Computed values

DFT-HSE06 gives Na2Ag2Br3I (P4/mmm) (remark: doubtful: the cell and its end members may not have kept one structure) a ΔE$_{mix}$ vs. Pm$\bar{3}$m Na$_{4}$Br$_{3}$I and Pm$\bar{3}$m Ag$_{4}$Br$_{3}$I of 14.43 meV per atom.
DFT-r2SCAN gives Na$_{3}$AgBr$_{3}$I (Pm$\bar{3}$m) (remark: doubtful: the cell and its end members may not have kept one structure) a ΔE$_{mix}$ vs. Pm$\bar{3}$m Na$_{4}$Br$_{3}$I and Pm$\bar{3}$m Ag$_{4}$Br$_{3}$I of 23.69 meV per atom.
DFT-PBEsol predicts that NaAg3Br3I (P4/mmm) (remark: doubtful: the cell and its end members may not have kept one structure) has a ΔE$_{mix}$ vs. Pm$\bar{3}$m Na$_{4}$Br$_{3}$I and Pm$\bar{3}$m Ag$_{4}$Br$_{3}$I of 14.73 meV per atom.